Calculated properties

Li3PO4 (lithium orthophosphate) in I-42m was studied in HSE06 (remark: doubtful: it includes the strain energy of another functional's geometry), where its formation energy equals -2.54 eV/atom. When Li3PO4 (phase not stated) is measured, the formation enthalpy is -2095.8 kJ/mol (298.15 K).
Within LAK, Y2VIrRh2 in C2/m (remark: doubtful: it includes the strain energy of another functional's geometry) is found to have a formation energy of -0.79 eV/atom.
Hf2WGa2 in P4/mbm was studied in SevenNet-l3i5 (machine-learned potential), where its formation energy equals -0.32 eV/atom.
Hf6InGaN in P3m1 was studied in r2SCAN, where its formation energy equals -0.61 eV/atom.
Mg4ZnCd3Te8 in C2 was studied in HSE06, where its formation energy equals -0.81 eV/atom.
CuPdBiSe3 in P2_12_12_1 was studied in r2SCAN, where its formation energy equals -0.37 eV/atom.
Ba2GeNAs in P2_1/m was studied in PBEsol, where its formation energy equals -0.79 eV/atom.
TiNb4Mo5 in P4/mmm was studied in r²SCAN+SOC (remark: doubtful: it includes the strain energy of another functional's geometry), where its formation energy equals -0.10 eV/atom.
Ga6P2As3Sb in Pmm2 was studied in PBEsol, where its formation energy equals -0.29 eV/atom.
Within HSE06, BaPdGa in P6_3/mmc is found to have a formation energy of -0.66 eV/atom.
BiO2 in C2/c was studied in PBEsol, where its formation energy equals -1.06 eV/atom.
Np2Pd2In in P4/mbm was studied in PET-OMat-S (machine-learned potential) (remark: not the ground state), where its formation energy equals -0.21 eV/atom.